Simulation summary

| Crystal | Functional | Remark | Activation barrier relative to the adsorbed reactant [eV] |
|---|---|---|---|
| dissociation step *CH3C(C)CCH → *CH3CC + *CHC on the (0001) facet of Ru | rev-vdW-DF2 | this method missed its lab check | 1.25 |
| dissociation step *SiH2N(CH3)2 → *N(CH3)2 + *SiH2 on the (321) facet of Mo | optB88-vdW//rev-vdW-DF2 | the same calculation in rev-vdW-DF2 missed its lab check | 0.34 |